| formula | system | theory | remark | imaginary vibrational frequency of H in the fixed host (lowest of three modes) [cm⁻¹] | middle of the three H normal-mode frequencies in a rigid host [cm^-1] | vibrational frequency ν<sub>max</sub> of H (highest of 3 modes, fixed host) [cm^-1] |
|---|---|---|---|---|---|---|
| one hydrogen atom introduced into the amorphous Pd<sub>80</sub>Si<sub>20</sub> structure | in one cell, at the highest saddle of the easiest endless path, with nearby atoms Pd 1.70, Pd 1.71, Pd 1.81 Å away | r2SCAN | a learned potential made the glass | 560 | 1209 | 1490 |
| one hydrogen atom introduced into the amorphous WN structure | in one cell, at the highest saddle of the easiest endless path, with nearby atoms N 1.42, W 1.83, W 2.03 Å away | r2SCAN | a learned potential made the glass | 1024 | 649 | 1606 |
| one hydrogen atom introduced into the amorphous W<sub>2</sub>N structure | in one cell, at the highest saddle of the easiest endless path, with nearby atoms W 1.77, W 1.90, W 1.91, W 2.24 Å away | r2SCAN | a learned potential made the glass | 667 | 1197 | 1894 |
| one hydrogen atom introduced into the amorphous Pd<sub>78</sub>Cu<sub>6</sub>Si<sub>16</sub> structure | in one cell, at the most stable site, with nearby atoms Pd 1.81, Pd 1.83, Pd 1.86, Pd 2.23 Å away | r2SCAN | a lowest site has an imaginary mode, so a lower one may exist; a learned potential made the glass | 72 | 791 | 911 |
| an extra H atom in amorphous Ti37Al27C36 | in one cell, at the highest saddle of the easiest endless path, with nearby atoms Al 1.66, Ti 1.83, C 2.14 Å away | r2SCAN | a learned potential made the glass | 619 | 878 | 1745 |
| one hydrogen atom introduced into the amorphous Ti<sub>42</sub>Si<sub>8</sub>N<sub>50</sub> structure | in one cell, at the highest saddle of the easiest endless path, with nearby atoms N 1.51, Ti 1.88, Si 1.94 Å away | r2SCAN | a learned potential made the glass | 1265 | 870 | 1231 |